Computed values

DFT-r2SCAN gives Tl4SnS3 (space group P4/ncc) a net spin moment of 0.00 Bohr magnetons per atom.

r2SCAN+rVV10 predicts that TbScBr3 (space group Pbam, No. 55) has an area-weighted mean surface energy from the Wulff construction of 0.21 J m⁻², a surface area fraction of the dominant form on the equilibrium crystal shape of 68 %, a flatness of the equilibrium crystal shape of 1.02, a crystal elongation from the Wulff construction of 4.5, a sphericity (Wulff construction) of 0.72 and a formation energy at a particle size of 5 nm of -1.618 eV per atom.

DFT-r2SCAN predicts that LiCu2O4 (space group Fd-3m, No. 227) has a formation enthalpy of -0.86 eV per atom.

RPA on RPBE's orbitals, for r2SCAN's lowest face gives LiAgAl6 (space group Fm-3m, No. 225) a γ_RPA of 0.87 J m⁻².